| Crystal | Symmetry | Case | Functional | Remark | Ga 2p core-electron binding energy shift ΔCEBE referenced to defect-free bulk (initial-state model, mean of 2 atoms at a distance of 2.5 Å from the defect centre) [eV] | Ga 2p core-electron binding energy shift ΔCEBE referenced to defect-free bulk (initial-state model, mean of 2 atoms at a distance of 2.8 Å from the defect centre) [eV] | Initial-state chemical shift of the gallium 2p binding energy for one atom 3.6 Å from the centre of the defect, referenced to the perfect lattice [eV] | Initial-state chemical shift of the gallium 2p binding energy for one atom 4.1 Å from the centre of the defect, referenced to the perfect lattice [eV] |
|---|---|---|---|---|---|---|---|---|
| wurtzite GaN | P63mc | Ca on Ga's site next to interstitial F, charge -2 | r²SCAN | such values missed their lab check, which had only other elements | -1.15 | -0.85 | -0.66 | -0.72 |